Calculations on the reaction O-H* + Ru(EtCp)2 → O-Ru(EtCp)* + EtCpH (Ru(EtCp)2 = bis(ethylcyclopentadienyl)ruthenium) at a full inhibitor layer of tris(dimethylamino)(methyl)silane (bound by SiMe(NMe2)3 + H* → SiC5H15N2* + C2H7N; 0.7 per nm²) on methylated a-SiO2 (SiOCH model) with 2.8 Si-CH3 and 1.4 OH per nm² (1.45 nm² surface unit cell) with r2SCAN+rVV10 (remark: one patch of a glass that a learned potential made; the slab may have a lower form) yield a net Bader charge of the reacting O atom at the TS of -1.45 e, a net Bader charge of the reacting H atom at the TS of 0.42 e, a net Bader charge of the reacting Ru atom at the TS of 0.81 e and a net Bader charge of the reacting C atom at the TS of -0.18 e.